Computed values

When perovskite BaTiO$_3$ with 4 Ti replaced by Zr in a supercell of 8 formula units (one quasi-random cell, stress-free) is calculated with r2SCAN+rVV10 (remark: not checked against measurements), the energy relative to 0.5 perovskite BaTiO3 + 0.5 perovskite BaZrO3 is 34.8 meV per formula unit. We ran CCSD(T)//ωB97X-D3(BJ) on gaseous CuO (name: copper monoxide) (remark: not checked against measurements) and found that its vertical ionization energy is 9.33 eV, its adiabatic electron affinity is 1.81 eV and its anion vertical detachment energy is 1.79 eV.